Formula; Case; Theory; Integrated p spin density inside the atomic PAW sphere [electrons]
AlN; W(Al), charge +1, spin 1, about C3v symmetry, nucleus: N with 3 Al at 1.90 to 1.92 Å and 1 W at 1.97 Å, 1.97 Å from the atom with the most spin, mean of 3 alike; HSE06; 0.021